Computed values

Sn2Hf4B2C (R-3m, No. 166) by r2SCAN => resistivity at 300 K 16.3 μΩ cm
Mg3Si2Te6 (P-31c, No. 163) by r2SCAN+rVV10 => net magnetic moment 0.00 μB per atom
sudburyite (PdSb) (P63/mmc, No. 194) by PBEsol => resistivity at 300 K of a square wire 8 nm wide 27.5 μΩ cm
ordered Cs0.75Rb0.25O (C2, No. 5) by DD-r2SCANH with spin-orbit coupling => excess of the least direct gap over the band gap by DD-r2SCANH 0.00 eV
Nb3Ga7Ca6O24 (R-3c, No. 167) by r2SCAN => volume 12.2 Å³ per atom
BaSi2B2O8 (P-3, No. 147), temperature: 300 by r2SCAN => lattice thermal conductivity in its best direction at 300 K by the Boltzmann equation in r2SCAN 5.98 W/(m K), mean lattice thermal conductivity with one isotope of each element at 300 K by the Boltzmann equation in r2SCAN 4.39 W/(m K), share of the heat-carrying phonons' scattering that is by four-phonon collisions at 300 K by the Boltzmann equation in r2SCAN 17 %, free path beyond which half of the heat is carried at 300 K by the Boltzmann equation in r2SCAN 4.2 nm
ZrLiCsS3 (Cmcm, No. 63) by r2SCAN => density 3.67 g/cm³, energy above competing phases 7 meV/atom, cohesive energy 4.55 eV/atom
LuAgS2 (P3m1, No. 156) by HSE06 => computed least direct gap 3.20 eV
ScVB4 (P6/mmm) by r2SCAN => plasma energy in r2SCAN 3.91 eV, resistivity at 300 K of a square wire 8 nm wide in r2SCAN 24.0 μΩ cm, phonon-limited resistivity at 77 K by Ziman's formula 0.35 μΩ cm, rise of the phonon-limited resistivity with temperature at 300 K in r2SCAN 0.55 % per K, Drude lifetime of the electrons at 300 K in r2SCAN 29.4 fs, ratio of the highest to the lowest resistivity by direction in r2SCAN 2.13
Bi2Ge2Sb2Se3 (P-3m1, No. 164) by r2SCAN+D4 => net magnetic moment 0.00 μB per atom
RbNaI2 (R-3m) by r2SCAN => electronic permittivity by r2SCAN 2.90
Li4Sr3CaAs4 (P63mc) by r2SCAN => electronic permittivity by r2SCAN 7.69